Calculated properties

Al8 Mo3 (space group C2/m, #12), point defect Mo_i, beta = 101° by r2SCAN meta-GGA (remark: not checked against measurements; its lowest form is Mo on Al's site plus Al interstitial; a lower path may exist; the path runs obliquely to this direction) -> saddle-point volume minus initial-state volume for a jump along c 5.9 Å^3, attempt frequency ν* along the c axis (Vineyard) 1.0 THz, magnitude of the imaginary frequency at the saddle point along c 3.1 THz
Al1 Li1 (space group Fd-3m, #227), point defect Al_i by r2SCAN meta-GGA (remark: not checked against measurements; its lowest form is Al on Li's site plus Li interstitial) -> migration volume 4.4 Å^3, attempt frequency from Vineyard theory 9.3 THz, absolute value of the saddle-point imaginary phonon frequency 1.8 THz
PdSi (space group Pnma), Pd vacancy by r2SCAN meta-GGA (remark: not checked against measurements; a lower path may exist) -> activation volume for migration along the a axis 5.2 Å^3, attempt frequency for hops along the a axis (Vineyard theory) 51 THz, imaginary mode frequency at the transition state (absolute value), hop along a 3.7 THz
Os2Al3 (space group I4/mmm), Al vacancy by r2SCAN meta-GGA (remark: not checked against measurements; uses lower magnetic states in which it wasn't relaxed) -> saddle-point volume minus initial-state volume for a jump along c 7.7 Å^3, attempt frequency ν* along the c axis (Vineyard) 2.8 THz, magnitude of the imaginary frequency at the saddle point along c 4.8 THz
Ni1 Si1 (space group Pnma, #62), V_NiV_Si by r2SCAN meta-GGA (remark: not checked against measurements) -> migration volume along b -2.9 Å^3, harmonic transition state theory (hTST) attempt frequency for jumps along b 230 THz, unstable-mode frequency (magnitude) at the saddle point for diffusion along the b axis 2.7 THz
Al5 W1 (space group P6_322, #182), point defect Al_i by r2SCAN meta-GGA (remark: not checked against measurements) -> ΔVm for basal-plane hops 1.4 Å^3, Vineyard attempt frequency in the basal plane 2.1 THz, unstable-mode frequency (magnitude) at the saddle point for a jump in the ab plane 2.0 THz
YSi (space group Cmcm), Y on Si's site paired with one Si vacancy by r2SCAN meta-GGA (remark: not checked against measurements; a lower path may exist; uses lower magnetic states in which it wasn't relaxed) -> migration volume along b 20.7 Å^3, harmonic transition state theory (hTST) attempt frequency for jumps along b 38 THz, unstable-mode frequency (magnitude) at the saddle point for diffusion along the b axis 5.2 THz
Al2 Au1 (space group Fm-3m, #225), point defect Au_i by r2SCAN meta-GGA (remark: not checked against measurements) -> migration volume 7.7 Å^3, attempt frequency from Vineyard theory 1.1 THz, absolute value of the saddle-point imaginary phonon frequency 1.6 THz
Al3 Hf1 (space group I4/mmm, #139), point defect V_Al, Al3Ti-type structure by r2SCAN meta-GGA (remark: not checked against measurements) -> ΔVm for basal-plane hops 4.2 Å^3, Vineyard attempt frequency in the basal plane 8.2 THz, unstable-mode frequency (magnitude) at the saddle point for a jump in the ab plane 4.3 THz
Rh2 Si1 (space group Pnma, #62), point defect Si_i by r2SCAN meta-GGA (remark: not checked against measurements) -> activation volume for migration along the a axis -1.2 Å^3, attempt frequency for hops along the a axis (Vineyard theory) 5.9 THz, imaginary mode frequency at the transition state (absolute value), hop along a 2.4 THz
Al2 Sc1 (space group Fd-3m, #227), Al_Sc–V_Sc defect complex by r2SCAN meta-GGA (remark: not checked against measurements) -> migration volume 1.2 Å^3, attempt frequency from Vineyard theory 20 THz, absolute value of the saddle-point imaginary phonon frequency 3.6 THz
OsAl (space group Pm-3m), interstitial Al by r2SCAN meta-GGA (remark: not checked against measurements; a lower path may exist; uses lower magnetic states in which it wasn't relaxed) -> migration volume 1.5 Å^3, attempt frequency from Vineyard theory 0.70 THz, absolute value of the saddle-point imaginary phonon frequency 2.4 THz
Al3 Ta1 (space group I4/mmm, #139), V_AlV_Ta, Al3Ti-type structure by r2SCAN meta-GGA (remark: not checked against measurements; a lower path may exist) -> ΔVm for basal-plane hops 2.4 Å^3, Vineyard attempt frequency in the basal plane 63 THz, unstable-mode frequency (magnitude) at the saddle point for a jump in the ab plane 1.9 THz
Pd2Si (space group P-62m), interstitial Pd by r2SCAN meta-GGA (remark: not checked against measurements; the crystal distorts easily, so it may depend on the cell) -> ΔVm for basal-plane hops 1.2 Å^3, unstable-mode frequency (magnitude) at the saddle point for a jump in the ab plane 1.1 THz
Zr2Si (space group I4/mcm), interstitial Zr by r2SCAN meta-GGA (remark: not checked against measurements) -> saddle-point volume minus initial-state volume for a jump along c 1.2 Å^3, attempt frequency ν* along the c axis (Vineyard) 37 THz, magnitude of the imaginary frequency at the saddle point along c 1.7 THz
Ni3Si (space group Pm-3m), Ni vacancy by r2SCAN meta-GGA (remark: not checked against measurements; uses lower magnetic states in which it wasn't relaxed) -> migration volume 2.2 Å^3, attempt frequency from Vineyard theory 19 THz, absolute value of the saddle-point imaginary phonon frequency 4.0 THz